DFT-PBEsol predicts that the (0001) surface of W3Re in R-3m (5.4 Å film) has a mean nearest-neighbor separation of 2.559 Å, a film thickness measured between the outermost atomic centers of 3.893 Å and a smallest interatomic separation of 2.532 Å. PBE+D3(BJ) predicts that a sheet of TaSSe in P63mc (1 layer) has an electronic DOS in a window of about ±0.2 eV centered on the Fermi energy of 0.795 states/eV per atom. r2SCAN+rVV10 predicts that a neutral S-site vacancy (site 2 of 4) in ordered Mo0.75W0.25S2 in Imm2 (relative to the pure elements, supercell of 24 atoms) (remark: doubtful: it includes the strain energy of another functional's geometry) has an E_f of 3.35 eV. DFT (LDA) predicts that Al2O3(11-20) in R-3 (7.3 Å slab) has a calculated Eg^dir of 3.422 eV. In the lab, bulk Al2O3 (α, R-3c) shows a band gap of 8.7 eV (single crystal).